According to r2SCAN on HSE06 geometries, the Ga-Ge pair (Ga_{Zr}–Ge_{Zr}) in monoclinic ZrO2 (P2_1/c, #14) (charge 0, spin 1/2, about C1 symmetry, nucleus: O with 1 Ge at 1.88 Å and 1 Zr at 2.37 Å, with the most spin) (remark: a lower, rearranged state exists; in a test radical the isotropic part was over 25% off the all-electron value) has an isotropic ¹⁷O hyperfine coupling a of -98.9 MHz and an axial ¹⁷O hyperfine coupling b (A∥ = a + 2b) of -87.9 MHz.
According to DD-PBE0 on HSE06 geometries, a substitutional Ag impurity at the Al site (Ag_{Al}) in alpha-Al2O3 (R-3c, #167) (charge +1, spin 1/2, about C1 symmetry, nucleus: O with 3 Al at 1.86 to 1.99 Å and 1 Ag at 1.96 Å, 1.96 Å from the atom with the most spin) has an isotropic ¹⁷O hyperfine coupling a of -9.93 MHz, an axial ¹⁷O hyperfine coupling b (A∥ = a + 2b) of -4.66 MHz, a quadrupole coupling eQVzz/h of ¹⁷O of -7.88 MHz and a net spin on the atom (in its Voronoi cell) of 0.020 electrons.
At the PBEsol on HSE06 geometries level, Al on Hf's site next to Sn on Hf's site in monoclinic HfO2 (P21/c) (charge 0, spin 1/2, about C1 symmetry, nucleus: O with 1 Al at 1.93 Å and 2 Hf at 2.02 to 2.04 Å, 2.63 Å from the atom with the most spin) (remark: a lower, rearranged state exists) shows an isotropic ¹⁷O hyperfine coupling a of -2.70 MHz, an axial ¹⁷O hyperfine coupling b (A∥ = a + 2b) of -9.66 MHz, a quadrupole coupling eQVzz/h of ¹⁷O of -0.26 MHz and a net spin on the atom (in its Voronoi cell) of 0.060 electrons.